Task: estimate the DFT (PBEsol) result for rhombohedral CdGeP2 (space group R3m).
Answer: lattice constant a 4.011 Å, lattice parameter c 19.64 Å, crystal density 4.497 g/cm³, nearest-neighbor distance averaged over all atoms 2.362 Å, minimum first-shell distance around Ge 2.254 Å and d_max from Ge to its first coordination shell 2.483 Å
As measured, CdGeP2 (chalcopyrite, I-42d) has a density of 4.48 g/cm³.

Task: estimate the PBE+D3(BJ) result for In4SSeTe4 (space group C2/m) (at 4 GPa).
Answer: lattice constant a 18.09 Å, b 4.073 Å, lattice parameter c 7.040 Å, crystal density 6.977 g/cm³ and nearest-neighbor distance averaged over all atoms 2.841 Å

Task: estimate the DFT (PBEsol) result for monoclinic LaLi2GaO4 (space group C2/m) (at 10 GPa).
Answer: lattice constant a 11.21 Å, b 3.140 Å, lattice parameter c 5.662 Å, crystal density 5.301 g/cm³, nearest-neighbor distance averaged over all atoms 1.931 Å and Ga-site bond length averaged over the 6 nearest neighbours 2.037 Å

Q: What does DFT (LDA) give for Sn3PbSe2Te2 (space group I4/mmm)?
A: The lattice constant a is 6.097 Å, the crystal density is 7.150 g/cm³ and the d_max from Se to its first coordination shell is 3.050 Å.